monoclinic hafnium oxide, N_i defect, total spin moment of 0 μB in the -1 charge state and 1 μB in the -2 charge state by DD-r2SCAN (remark: one charge is never the lowest (negative U)) -> double acceptor level (-/2-) above Ev 4.80 eV, double acceptor level (-/2-) below Ec 1.78 eV